{"compound": "rhombohedral Ba4BiO6", "space_group": "No. 167", "system": "(11-20) surface, top layer Ba2O2, then Ba", "method": "r²SCAN", "change in distance of the outermost O atoms from the slab midplane on relaxation [Å]": -0.13, "change in distance of the outermost Ba atoms from the slab midplane on relaxation [Å]": -0.24}
{"compound": "monoclinic ZrO2", "system": "La incorporated on the Zr sublattice neighboring an interstitial F atom", "method": "r²SCAN", "metastable charge-state transition level (-/2-) referenced to the VBM [eV]": 0.86}